AlSb:Cd (F-43m, [Cd] = 1.1×10²¹ cm⁻³, 6.25% of the Al sublattice), neutral dopants in a periodic supercell, lattice constants fixed at the undoped r2SCAN+rVV10 values, without SOC / LAK on r2SCAN geometries (remark: not checked against measurements) / undoped-host L-valley offset EL − Ec 0.216 eV / doping shift ΔEL − ΔEc of the CB valley at L relative to the band edge 0.024 eV / energy separation of the Γ valley from the lowest conduction band minimum in the undoped crystal 0.706 eV / doping shift ΔEΓ − ΔEc of the CB valley at Γ relative to the band edge -0.005 eV